Calculated properties

| formula | space group | system | theory | remark | result |
|---|---|---|---|---|---|
| Pd2Si | P-62m | stoichiometric crystal | PBEsol + transition-state theory with r²SCAN vibrations | the same calculation in r2SCAN missed its lab check on diffusion in compounds; the crystal distorts easily, so it may depend on the cell; a lower path may exist | Arrhenius activation energy at 300 °C of the net-transport (not tracer) diffusivity of Si (along c) 0.75 eV |
| the transition state of the gas-phase addition CrO2Cl2 + NH3 → CrO(NH2)(OH)Cl2 | - | singlet path | ωB97X-D3(BJ) | - | magnitude of the imaginary frequency 1057 cm-1; total Hirshfeld charge on the first reactant's atoms -0.11 e |
| first transition state in the aqueous cleavage of the Ga-N bond of [Ga(OH)3-NH2]⁻ (a cluster model of GaN in an alkali) by H3PO4 | - | 3 further explicit waters, etchant at 1 mol/L, a path on which the metal first binds the new group; at this point: Ga-O forms | ωB97M-V/SMD//B3LYP-D4 | - | Ga-N Wiberg bond order (bond to the leaving group) 0.44; intrinsic atomic orbital charge on the central Ga 1.32 e; intrinsic atomic orbital charge on the leaving N -0.78 e; Ga-O Wiberg bond order (forming bond) 0.15 |
| Al/Cu-terminated Pmmn Cu3Al(010) with a flat, clean surface | - | primitive surface cell, with the a axis shorter than b | r2SCAN meta-GGA | - | relaxation of the top interlayer spacing (negative if it contracts) -9.0 % |
| dissociation of adsorbed CH3I into adsorbed CH3 and I on Ni(111) | - | - | r²SCAN+rVV10//rev-vdW-DF2 | the same calculation in rev-vdW-DF2 missed its lab check | activation barrier from the adsorbed reactant 0.34 eV; energy of the transition state relative to the gas-phase reactant -0.70 eV |
| zinc-blende-structured GaN with 4.17 compensating cation vacancies per 100 cation sites and 4.17 compensating N vacancies per 100 N sites | - | σ = 0, Ga46N46 supercell | DFT (PBEsol) | - | lattice constant a 4.511 Å |
| the gas-phase reaction TeMeCl → TeCl + Me | - | - | PBE0-D3(BJ) | spin-orbit coupling is treated only roughly | bond dissociation enthalpy at 298 K 218.5 kJ/mol; reaction entropy at 298 K and 1 bar 133 J/(mol K) |
| gas-phase dissociative electron attachment e⁻ + MgH(OEt) → MgH + OEt⁻ | - | - | CCSD(T)//ωB97X-D3(BJ) | not checked against measurements | thermochemical threshold energy at 0 K 2.62 eV |
| glassy In2O3 | - | In atom (bonded to 6 O at 2.11 to 2.29 Å), pristine structure from quench run 1 | LAK on r²SCAN geometries | such values missed their lab check, which had only other elements; a learned potential made the glass; the sign means little, as η is near 1 | quadrupole coupling C_Q of ¹¹⁵In 133 MHz |
| gas-phase reaction Al(CH3CH(CH3)O)(C2H5)2 → Al(CH3CH(CH3)O)(C2H5) + C2H5 | - | - | CCSD(T)//PBE0-D3(BJ) | not checked against measurements | reaction enthalpy at 298 K 319.6 kJ/mol |
| gaseous Se(NCO) | - | name: (isocyanato)selenium | ωB97M-V//ωB97X-D3(BJ) | not checked against measurements | adiabatic electron affinity 2.55 eV |
| gaseous AsMe2(iPr)⁺ | - | doublet, cation of: isopropyldimethylarsine | ωB97X-D3(BJ) | - | shortest As-C distance (center to ligand) 1.913 Å; longest As-C distance (center to ligand) 1.941 Å; smallest C-As-C angle 110 degrees; largest C-As-C angle 112 degrees |
| single Ru atom adsorbed on Co(0001) at a biaxial strain of −1.5% | - | - | r²SCAN+rVV10 | this method missed its lab check on metal adatoms | adsorption energy from the free atom (negative if bound) -4.892 eV |
| alpha-quartz O2Si | - | Mg(Si)–N(O) complex, charge +2, C1 symmetry, local vibrational mode: the only one, mainly a stretch of O-N | RPBE at r²SCAN's lattice | its lab check passed, but had no case like this; may lie within the host's longitudinal optical band | harmonic wavenumber 1288 cm-1 |
| amorphous InGaZnO4 with 6.9 OH per nm² | - | etch step *In + *OH + HBr(g) → *In-Br + H2O(g) (HBr turning OH into H2O, with its Br going to In), 1.16 nm² cell | r²SCAN+rVV10 | one patch of a glass that a learned potential made; the surface is metastable, as it has a lower form | zero-point correction to the adsorption energy before reaction 0.05 eV; zero-point correction to the reaction energy (from the separated reactants to the separated products) 0.06 eV |
| TiBr4 on the N/Ti-terminated (100) surface of TiN | - | - | RPBE//rev-vdW-DF2 | the same calculation in rev-vdW-DF2 missed its lab check | adsorption energy (negative if bound) -1.94 eV; formation energy (against Ti(s), HBr(g) and H2(g)) -6.70 eV |
| the gas-phase dissociative electron attachment e⁻ + SiH3(Me-amd) → SiH3⁻ + Me-amd | - | Me-amd: N,N'-dimethylacetamidinato | B2GP-PLYP-D3(BJ)//ωB97X-D3(BJ) | not checked against measurements | thermochemical threshold energy at 0 K 2.75 eV |
| amorphous Si3N4 with 4.3 NH2 and 4.3 NH per nm² | - | reaction [C4H10N]H* + Hf(NMe2)4 → [C4H10N]Hf(NMe2)3* + HNMe2 (Hf(NMe2)4 = tetrakis(dimethylamido)hafnium) at a full inhibitor layer of butylamine (bound by BuNH2 → C4H11N*; 1.7 per nm²), less one molecule per cell,, 1.16 nm² cell, gas at 10 Pa | transition-state theory on HSE06-D3(BJ)//r²SCAN+rVV10 | not checked against measurements; its edge-sharing tetrahedra may be unusually reactive; one patch of a glass that a learned potential made; the slab has a lower form; with estimated vibrations | log10 of the net rate per site in s⁻¹, ignoring competing reactions (150 °C) 0.9; log10 of the net rate per site in s⁻¹, ignoring competing reactions (250 °C) -0.5; log10 of the net rate per site in s⁻¹, ignoring competing reactions (350 °C) -1.5 |
| brookite TiO2(100) (Pbca, free-standing slab, 6 cation layers) | - | indices for (a, b, c) = (9.2, 5.4, 5.1) Å, 1 NH3(ads) per 28 Å² on each side | r²SCAN on r²SCAN+rVV10 geometries | not checked against measurements; these methods wrongly put other TiO2 phases below rutile | energy relative to the bulk rutile (P42/mnm) phase and free NH3 at 0 K 78.0 meV per cation; energy of the crystal that it was cut from relative to the bulk rutile (P42/mnm) phase -28.7 meV per cation |
| wurtzite ZnO co-doped with Li (4.17% of cation sites) and Y (4.17% of cation sites) | - | σ = 0, single SQS configuration, Zn44Li2Y2O48 | DFT-LDA | not checked against measurements | electromechanical coupling kt² 11.4 % |
| a single Mo adatom on Rh(100) | - | - | transition-state theory on RPBE with r²SCAN+rVV10's prefactor | the same calculation in r2SCAN+rVV10 missed its lab check on barriers; the prefactor is assumed, and may be tenfold off | rate per path of exchange with a surface atom (25 °C) 0.059 s⁻¹; rate per path of exchange with a surface atom (100 °C) 35 s⁻¹; rate per path of exchange with a surface atom (250 °C) 50000 s⁻¹; rate per path of exchange with a surface atom (400 °C) 2.8e+06 s⁻¹ |
| amorphous gallium zinc oxide with an atomic Ga:Zn ratio of 1:2 | - | O atom (bonded to 2 Ga and 2 Zn; to 2 Ga and 1 Zn without the defect; 3.15 Å from the defect) at an O vacancy (charge 0; the missing O was bonded to 2 Ga and 1 Zn; nearest metals Ga at 1.6 Å, Ga at 1.6 Å, Zn at 2.9 Å, Zn at 3.4 Å and Zn at 3.4 Å) | LAK on r²SCAN geometries | such values missed their lab check; a learned potential made the glass; includes a lasting rearrangement of the glass | quadrupole coupling C_Q of ¹⁷O -2.99 MHz |
| gas-phase dissociative ionization e⁻ + SiMeI2 → SiMeI + I⁺ + 2 e⁻ | - | - | ωB97M-V//ωB97X-D3(BJ) | not checked against measurements | thermochemical threshold energy at 0 K 12.08 eV |
| H interstitial close to the Si(110)/SiO2 interface | - | Δz = 2.2 Å into Si from interface 1, 2 Si bonded in the +1 state, 1 Si in the -1 state | r2SCAN meta-GGA | one site in one model; a metastable level in HSE06; the same calculation in HSE06 missed its lab check | transition level above valence band of Si (0/-1) 0.49 eV |
| solid Ga(C5H6ClO2)3 (C5H6ClO2 has SMILES CC(=O)C(Cl)=C(C)[O-]) | - | molecular crystal, C2/c symmetry, primitive-cell Z = 2, hypothetical structure with the Al analogue as template | PBE0-D4//rev-vdW-DF2 | the same calculation in rev-vdW-DF2 missed its lab check on differences between like compounds | static sublimation energy (no vibrations) 136.4 kJ/mol; sublimation enthalpy at 298 K (estimated as the static energy minus 2RT) 131.4 kJ/mol; D4 dispersion part of the static sublimation energy 155.2 kJ/mol |
| perovskite (SrTiO3)_8 cell with 1 H inserted interstitially and Ga occupying 1 of the Ti positions | - | min-energy config. found, stress = 0, SG Pm, axes a_pc ≤ b_pc ≤ c_pc | DFT-LDA | not checked against measurements | lattice constant a 3.835 Å; lattice constant b 3.864 Å; lattice constant c 3.886 Å; volume per formula unit 57.58 Å³; mean bond angle at the anions that join octahedra 169.8 degrees; largest deviation of a cell angle from 90° 0.1 degrees |
| In-Ga-Zn oxide (amorphous, 1:3:6 metal atomic ratio) | - | O atom (bonded to 1 In, 1 Ga and 2 Zn at 1.85 to 2.35 Å), pristine structure from quench run 1 | HSE06 on r²SCAN geometries | such values missed their lab check; a learned potential made the glass | quadrupole coupling C_Q of ¹⁷O -2.84 MHz |
| gas-phase reaction TeCl(NMe2) → TeCl + NMe2 | - | - | a collision-limit estimate on ωB97M-V//PBE0-D3(BJ) | not checked against measurements; spin-orbit coupling is treated only roughly | log10 of an upper bound on the high-pressure rate constant in s⁻¹ (200 °C) -2.2; log10 of an upper bound on the high-pressure rate constant in s⁻¹ (300 °C) 1.4; log10 of an upper bound on the high-pressure rate constant in s⁻¹ (400 °C) 3.9 |
| zinc-blende Si0.5Ge0.5 | - | B(i), alloy with ordered site occupancy, spin-only moment 0 μ_B at charge state +1, 1 μ_B at charge state 0, higher-energy metastable configuration at charge state +1 | r2SCAN meta-GGA | one charge is never the lowest (negative U); such values missed their lab check | emission width at 0 K (hole capture at charge 0) 0.13 eV |
| Si DB backed by three O atoms near the Si0.75Ge0.25(110)/SiO2 interface, Si0.75Ge0.25 strained to Si | - | d_int = 4.3 Å (in a-SiO2, from interface #2) | HSE06 hybrid DFT | one site in one model | net spin moment (charge state -1) 0.00 μB; length of the Si atom's shortest bond, to O (charge state -1) 1.695 Å; intrinsic atomic orbital (IAO) charge of the Si atom (charge state -1) 0.83 e |
| dissociation of adsorbed Al(N(CH3)2) into adsorbed Al and adsorbed N(CH3)2 on Al/Co-terminated CoAl(110) | - | - | RPBE//rev-vdW-DF2 | this method puts whole depositions too far uphill | reaction energy (each species adsorbed separately) 1.32 eV |
| single gas-phase pair of neutral P and Tl atoms | - | lowest-lying state found, measured from the free-atom dissociation limit | scalar-relativistic r²SCAN | not checked against measurements; lacks spin-orbit coupling, which matters here | interaction energy (1 Å apart) 139.9 eV; interaction energy (1.1 Å apart) 89.26 eV; interaction energy (1.2 Å apart) 57.77 eV; interaction energy (1.3 Å apart) 37.56 eV; interaction energy (1.4 Å apart) 24.24 eV; interaction energy (1.5 Å apart) 15.35 eV |